With PBEsol, we obtain for orthorhombic Ba2AuSbS4 in Pmmm (under an applied pressure of 1 GPa) (remark: doubtful) a density of states within about 0.2 eV of the Fermi level of 0.310 states/eV per atom.